| formula | system | method | remark | initial-state O 1s binding-energy shift (relative to its element's mean in the defect-free film) [eV] | initial-state O 1s binding-energy shift (relative to the same atom without the defect) [eV] |
|---|---|---|---|---|---|
| amorphous InGaZnO4 | O atom (bonded to 2 In and 1 Ga; 3.39 Å from the defect) at interstitial H (charge -1; as H on metal; nearest metals In at 2.1 Å, In at 2.1 Å, Zn at 2.7 Å, Ga at 2.7 Å and In at 2.7 Å) | DFT-r2SCAN | not checked against measurements; a learned potential made the glass; usually not the lowest form at this charge; without the cell's charged background, about 0.2 eV higher per unit of positive charge; with the core hole its sign may differ | -0.27 | -0.28 |